DFT results

* RaAgSF in P4/nmm, mercury at the silver position (Hg_Ag), 1 of 8 replaced: HSE06 theoretical largest Eg near the Fermi energy 0.943 eV, theoretical ε(lowest unoccupied) − ε(highest occupied) 0.364 eV, total spin moment ms of the cell 1 μB, maximum local spin moment 0.239 μB
* RhMnNi2Se8 in C2/m: r2SCAN (remark: not the ground state; doubtful: it includes the strain energy of another functional's geometry) formation energy from the elements -0.43 eV per atom